DFT results

SnNi3Zn4Mg24O32 (I4/mmm) by r²SCAN+U → bulk modulus B 169 GPa